Calculated properties

## amorphous InGaO_x (In/Ga = 3/1), O atom (bonded to 1 In and 2 Ga; 3.01 Å from the defect) at an O vacancy holding one H (charge +1; as H on metal; the missing O was bonded to 2 In and 1 Ga; nearest metals Ga at 1.8 Å, In at 2.6 Å, In at 2.6 Å, Ga at 2.9 Å and In at 3.6 Å)
LAK on r2SCAN geometries results
remark: such values missed their lab check; a learned potential made the glass
C_Q(¹⁷O): 4.77 MHz

## gaseous WCl2(NH2), name: amidodichlorotungsten
CCSD(T)//ωB97X-D3(BJ) results
remark: not checked against measurements
ionisation energy (vertical): 7.95 eV
E(neutral) − E(anion) with both at the neutral equilibrium geometry: 1.08 eV

## sinoite (disilicon dinitride oxide), Cu_i defect, optimal growth conditions for doping, Cu at 0 eV on a chemical-potential scale where the pure element is 0
r2SCAN with HSE06 band edges results
remark: a lower state may be missing; an unsure finite-size correction; not checked against measurements
ΔE_f(q = +2) with the Fermi energy at the VBM: -0.96 eV

## clean GaN(10-10) with adsorbed SiH4, intact molecule, surface coverage 1.01 nm^-2
r2SCAN+rVV10 results
remark: at best metastable, as a reacted form is lower in r2SCAN+rVV10
energy cost of deforming the surface to its adsorbed geometry: 0.04 eV
energy cost of distorting the adsorbate from its free geometry to its adsorbed geometry: 0.06 eV
interaction energy between the deformed adsorbate and the deformed surface: -0.60 eV
dispersion component of the adsorption energy from the nonlocal correlation functional: -0.18 eV
change in vibrational zero-point energy (ZPE) due to adsorption: 0.04 eV
maximum adsorbate vibrational wavenumber (harmonic approximation): 2288 cm-1

## O interstitial in amorphous In-Ga-Zn-O (In:Ga:Zn = 1:2:1), at a site where it rests at charge 0 as a peroxide ion, with O bonded to In at 2.11 Å, Zn at 2.11 Å, and O bonded to Ga at 1.85 Å, In at 2.32 Å
HISS results
remark: a learned potential made the glass; not checked against measurements, and a related check on crystals missed; a single hole may be bound too weakly; one site in one model
(0/−) thermodynamic transition level below the conduction band edge: 1.53 eV
(−/2−) thermodynamic transition level below the conduction band edge: 2.18 eV
(0/−) thermodynamic transition level above the valence band edge: 2.29 eV
(−/2−) thermodynamic transition level above the valence band edge: 1.65 eV

## Σ43 (335)[1-10] symmetric tilt grain boundary in rock-salt HfN
PBEsol + SOC + Landauer transport results
remark: the same calculation in r2SCAN missed its lab check on pure metals' clean boundaries
area-normalized resistance: 2.30 fΩ m²
average reflection probability R: 72.6 %
areal Landauer conductance: 0.3155 ×10¹⁵ S/m²

## splitting of molecularly adsorbed H2 into 2 H adatoms on Co/Si-terminated CoSi(100)
optB88-vdW//rev-vdW-DF2 results
remark: the same calculation in rev-vdW-DF2 missed its lab check
activation energy (E_a) relative to the adsorbed reactant state: 0.46 eV
apparent activation energy relative to the gas-phase reactant: -0.12 eV

## AlZr3 (Pm-3m), Zr_i defect
r2SCAN + dilute-defect thermodynamics results
remark: not checked against measurements; a host atom left its site as it relaxed
effective energy of formation of the defect at low temperature, stoichiometric crystal: 4.30 eV